Simulation summary

Crystal; Space group; Case; Method; Electron affinity [eV]
BeS₂Zn (100) surface; No. 33; t_film = 12.4 Å; SCAN+rVV10; 2.9